Computed values

Within DFT (PBE), LaLuSc2O6 (space group Pm) (on the lattice of LaLuY2O6) is found to have a computed E_g (direct) of 3.158 eV.

Within HSE06@PBE, KYS2 (space group R-3m) (on the lattice of KBiS2) is found to have a computed E_g (direct) of 4.222 eV.

face-centered cubic palladium was studied in DFT (PBEsol), where its theoretical density equals 12.15 g/cm³, its mean nearest-neighbour (NN) spacing equals 2.740 angstrom, its cell length a equals 3.875 angstrom and its average nearest-neighbor distance at the 12-coordinate Pd site equals 2.740 angstrom. When it is measured, the density is 12 g/cm³ (cubic, 293 K) and a = 3.89 Å (cubic).

Within DFT-LDA, MoIn4 (space group Immm) (at 2 GPa) is found to have a mean density of states in a window of roughly ±0.2 eV centred on E_F of 0.737 states/eV per atom, a spin polarisation near the Fermi level of -10.32 % and a maximum site-projected spin moment of 0.758 Bohr magnetons.

Within r²SCAN+D4, CdHgS2 (space group P-4m2) is found to have an atomic volume of 25.5 Å³ per atom.

GeSi5C6 (space group Cm) (on the lattice of PbSi5C6) was studied in DFT (PBE), where its average electron effective mass equals 0.31 m₀.

Within DFT (PBE), HgSnAsBi (space group R3m) (at 4 GPa) is found to have a volumetric strain of -8.537 %.

Within r²SCAN+rVV10, Al4C2Sn (space group R3m) (at 4 GPa) is found to have a mean density of states in a window of roughly ±0.2 eV centred on E_F of 0.212 states/eV per atom.